{"compound": "Pd6CuZn2(100) slab", "space_group": "Fmmm, #69", "system": "6.0 Å film", "method": "HSEsol", "work function φ [eV]": 5.0}
{"compound": "AgBrCl", "space_group": "P21/m, #11", "system": "two-dimensional (2D) nanosheet, 1 layer", "method": "r2SCAN+D3(BJ)", "work function φ [eV]": 6.7}
{"compound": "PdSeI2", "space_group": "P-1", "system": "(010) surface, 12.8 Å film", "method": "r2SCAN meta-GGA", "work function φ [eV]": 5.7}
{"compound": "Pt4Pd5Ge4(101) slab", "space_group": "I4/m, #87", "system": "7.4 Å film", "method": "r2SCAN meta-GGA", "work function φ [eV]": 5.1}
{"compound": "InTeS2", "space_group": "R-3m", "system": "(10-10) surface, 5.4 Å film", "method": "DFT (PBEsol)", "work function φ [eV]": 5.1}
{"compound": "RhAuCu2(110) slab", "space_group": "P4/mmm, #123", "system": "3.9 Å film", "method": "DFT (PBEsol)", "work function φ [eV]": 5.2}
{"compound": "V2MoPd", "system": "thin (110)-oriented layer, about 11 Å thick, with Pt for the outermost Pd", "method": "r2SCAN meta-GGA", "work function φ [eV]": 4.6}
{"compound": "Hf3P(010) slab", "space_group": "Cmcm, #63", "system": "5.1 Å film", "method": "HSE06 hybrid DFT", "work function φ [eV]": 4.1}
{"compound": "YTaAl(100) slab", "space_group": "P4/nmm, #129", "system": "10.1 Å film", "method": "HSE12", "work function φ [eV]": 3.5}
{"compound": "MgInBi(110) slab", "space_group": "F-43m, #216", "system": "5.0 Å film", "method": "DFT (PBEsol)", "remark": "doubtful", "work function φ [eV]": 3.7}
{"compound": "MgCoGa2", "system": "(010) film, about 7 Å thick (on the ordered crystal's own axes), with Al for the outermost Ga", "method": "r2SCAN meta-GGA", "work function φ [eV]": 4.4}
{"compound": "NbAu2Zn3(101) slab", "space_group": "P4/mmm, #123", "system": "11.1 Å film", "method": "HISS", "work function φ [eV]": 4.7}